Relaxed structures from a DFT study of Ge on Al's site next to interstitial N in AlN (P63mc)

They can include metastable forms, forms that only their symmetry keeps from distorting, and reference structures, such as a clean host or a free molecule. Many lattices were held, and may come from another functional. Learned potentials proposed many of the starting structures, and made any amorphous part.

A supercell with the defect (79 Al, 1 Ge and 81 N atoms, charge +1, net moment 1 μB), relaxed in HSE06:
161
Lattice="-12.4285 0 0 6.2142 -5.3817 9.9579 -1.5536 13.4542 0" pbc="T T T"
Al -9.239 1.819 0.006
Al -6.254 1.796 0.002
Al -4.67 4.5 0.003
Al -1.567 4.492 0.013
Al -10.799 4.566 0
Al -3.106 7.167 0.002
Al -4.694 9.802 0.001
Al -1.549 9.844 0.006
Al -12.439 12.54 0.01
Al -6.226 12.547 0.005
N -1.914 0.678 0.098
Al -3.348 1.845 0.147
Al -3.191 12.305 0.144
N 0.04 1.821 1.829
N -10.888 -0.896 1.9
N -7.778 -0.893 1.897
N -4.661 -0.895 1.908
N -9.324 1.798 1.897
N -6.244 1.796 1.904
N -10.865 4.492 1.892
N -7.77 4.484 1.897
N -4.672 4.498 1.901
N -1.555 4.475 1.901
N -9.318 7.18 1.903
N -6.221 7.163 1.895
N -3.107 7.165 1.901
N 0.004 7.165 1.893
N -4.672 9.835 1.901
N -1.545 9.845 1.902
N -10.874 9.865 1.903
N -7.769 9.864 1.908
N -1.568 -1.031 2.007
N -3.224 1.847 2.008
Al -1.61 0.862 2.285
Al -10.851 0.882 2.507
Al -7.778 0.896 2.502
Al -4.718 0.889 2.544
Al -9.315 3.593 2.497
Al -6.218 3.591 2.497
Al -3.13 3.623 2.536
Al 0.005 3.624 2.504
Al -10.871 6.286 2.491
Al -7.768 6.274 2.488
Al -4.666 6.284 2.495
Al -1.552 6.281 2.491
Al -6.218 8.948 2.483
Al -9.321 8.971 2.493
Al -3.106 8.959 2.49
Al 0.004 8.955 2.487
Al -4.701 11.612 2.54
Al -1.537 11.62 2.534
Al -10.876 11.659 2.486
Al -7.776 11.666 2.477
N -1.547 0.901 4.287
N -9.322 -1.788 4.384
N -6.216 -1.773 4.374
N -3.123 -1.804 4.418
N 0.021 -1.805 4.415
N -7.776 0.9 4.399
N -4.68 0.897 4.423
N 1.55 0.899 4.385
N -9.321 3.588 4.391
N -6.216 3.59 4.397
N -3.107 3.612 4.416
N 0.001 3.583 4.381
N -7.767 6.275 4.388
N -4.662 6.28 4.396
N -1.548 6.278 4.389
N 1.551 6.272 4.387
N -9.314 8.972 4.41
N -6.197 8.957 4.378
N -3.097 8.964 4.389
N 0.003 8.961 4.385
Al -1.549 -0.881 4.932
Al -3.091 1.793 4.933
Al -7.732 9.887 4.916
Al -7.772 -0.894 4.975
Al -4.661 -0.891 4.987
Al 1.559 -0.897 4.992
Al -9.326 1.798 4.986
Al -6.224 1.801 4.995
Al -0.022 1.781 4.957
Al -7.768 4.484 4.986
Al -4.666 4.489 4.993
Al -1.55 4.49 4.989
Al 1.554 4.478 4.981
Al -9.323 7.157 4.96
Al -6.215 7.169 4.977
Al -3.104 7.171 4.979
Al 0.001 7.172 4.983
Al -4.646 9.858 4.976
Al -1.548 9.858 4.985
Al 1.54 9.874 4.957
N -6.14 -3.543 6.799
N -3.078 -3.584 6.871
N 0.01 -3.589 6.877
N 3.109 -3.59 6.866
N -7.765 -0.902 6.886
N -4.639 -0.876 6.879
N -1.54 -0.886 6.851
N 1.57 -0.899 6.889
N -6.219 1.799 6.891
N -3.092 1.801 6.851
N 0 1.787 6.859
N 3.107 1.793 6.882
N -7.773 4.492 6.889
N -4.665 4.488 6.889
N -1.546 4.487 6.882
N 1.553 4.476 6.875
N -9.328 7.174 6.869
N -6.221 7.178 6.888
N -3.106 7.171 6.881
N 0.002 7.174 6.884
Al -9.264 9.001 7.23
Al -6.187 -1.764 7.408
Al -3.084 -1.782 7.443
Al -4.644 0.922 7.448
Al -6.178 8.979 7.404
Al 0.003 -1.791 7.453
Al 3.113 -1.806 7.478
Al -7.769 0.899 7.469
Al -1.552 0.899 7.454
Al 1.552 0.898 7.463
Al -6.217 3.594 7.472
Al -3.102 3.589 7.455
Al -0.003 3.577 7.461
Al 3.105 3.586 7.47
Al -7.78 6.285 7.477
Al -4.66 6.278 7.469
Al -1.552 6.276 7.474
Al 1.546 6.266 7.467
Al -3.089 8.964 7.458
Al 0 8.966 7.468
N 5.079 -4.237 9.067
N -4.564 -4.466 9.344
N -6.142 -1.702 9.347
N -1.551 -4.496 9.357
N 1.476 -4.494 9.363
N -3.088 -1.783 9.358
N 0.002 -1.793 9.364
N 3.108 -1.82 9.389
N -4.642 0.938 9.354
N -1.558 0.896 9.36
N 1.555 0.897 9.363
N 4.664 0.886 9.37
N -6.215 3.59 9.371
N -3.109 3.599 9.362
N -0.023 3.557 9.362
N 3.106 3.578 9.374
N 1.499 6.193 9.362
N -7.797 6.284 9.388
N -4.677 6.285 9.372
N -1.565 6.272 9.375
Ge -5.959 -3.432 9.947
Al -1.538 -0.885 9.955
Al -6.21 1.797 9.952
Al -3.093 1.818 9.956
Al -0.007 1.778 9.955
Al -4.66 4.484 9.956
Al -1.557 4.48 9.956
Al -3.113 7.17 9.956
